Computed values

compound, symmetry, case, theory, remark, result
WMoS3Se, Cm, -2% biaxial strain in the (100) plane, PBE+D3(BJ), -, "directionally averaged hole effective mass (harmonic mean) 0.873 m_e; strain energy Es 13.18 meV atom⁻¹; average in-plane normal stress (+ tensile, − compressive) -5.933 GPa"
monoclinic Li₂AsPS₆, "Cm, #8", (100)-plane biaxial strain: +2%, PBE+SOC, doubtful, directionally averaged hole effective mass (harmonic mean) 1.130 m_e